Simulation summary

Formula	Symmetry	Case	experiment	Theory	Remark	Result
PbHfO3	I4/m, No. 87	-	-	GGA-PBE	-	ΔE relative to Pm-3m 23.45 meV/atom
ordered Sn0.2Si0.8C	R3m, No. 160	external pressure of 3 GPa	-	PBE0+D3(BJ)-ATM	-	theoretical direct gap Eg,dir 4.301 eV
ordered HfGe0.5Si0.5O4	I-4m2, No. 119	-	-	GGA-PBEsol	-	isotropic shear modulus μ (Hill approximation) 97.62 GPa; aggregate Young's modulus Y (VRH) 255.2 GPa; elastic stiffness constant C11 396.8 GPa; elastic stiffness constant C12 77.70 GPa; elastic stiffness constant C13 147.3 GPa
Ba2HfO4	I4/mmm, No. 139	external pressure of 8 GPa	-	HSE06@PBE	-	theoretical bandgap energy 4.93 eV
Zr2Ti2Hf3Si5	C2, No. 5	external pressure of 1.5 GPa	-	GGA-PBEsol	-	density of states within about 0.4 eV of the Fermi energy 0.696 states/eV per atom
bromellite (BeO)	-	uniaxial [11-20] strain of +3%	unstrained BeO (P63mc): band gap = 10.6 eV	HSE06@PBE	-	theoretical direct gap Eg,dir 9.256 eV
NbMo3S4Se4	P3m1	-	-	GFN1-xTB (tight binding)	doubtful: it relaxed to a cell whose proportions differ from the given one's by over 8%	volume per atom 18.2 A^3/atom
Li2AgIn	F-43m, No. 216	-	-	vdW-DF-C09	-	minimum optical phonon frequency ω_min at the Γ point (imaginary modes negative) 131.3 cm-1
Ba3HfTi2O9	P-3m1, No. 164	-	-	MACE-MPA-0 (machine-learned potential)	-	elastic stiffness constant C44 94.65 GPa; νH 0.248; aggregate compressional wave velocity VP 6.628 km s⁻¹; polycrystalline transverse sound velocity 3.835 km s⁻¹; Debye temperature ΘD from the average sound velocity 530.0 K
YScF6	P-3m1, No. 164	-	-	GGA-PBE	-	volume per atom 13.7 A^3/atom
CoPdGe2	P2_1, No. 4	-2% isotropic strain within the (001) plane	-	SevenNet-l3i5 (machine-learned potential)	-	E_strain 2.367 meV/atom; direction-averaged in-plane stress σip (positive for tension) -1.432 GPa
ordered Ba0.5Sr0.5HfO3	Cmmm, No. 65	-	-	GGA-PBE	-	volume per atom 14.5 A^3/atom